First-principles data

In atom occupying an Nb site in amorphous NbN, average over sites by r2SCAN (remark: not checked against measurements; a learned potential made the glass; some hops differ from the host atom's; some hops end in hardly any well; sites were chosen for an easy hop of the host's atom) => activation energy of the vacancy hop relative to Nb's own (barrier difference less binding) -1.47 eV